DFT results

Task: estimate the PBEsol result for charge-compensated Er-doped tetragonal Hf₀.₅Zr₀.₅O₂ (P42/nmc) with Er on 6.25% of cation sites and vacancies on 1.56% of O sites (epitaxial constraint: polar phase (001), biaxial strain 0%, orientation of lowest energy for this phase, 1 SQS, Hf₁₅Zr₁₅Er₂O₆₃) (remark: the same calculation in r2SCAN+rVV10 missed its lab check; the tetragonal cell is distorted, and is tetragonal only on average).
Answer: total energy relative to the ferroelectric orthorhombic (Pca2_1) film 27.6 meV per formula unit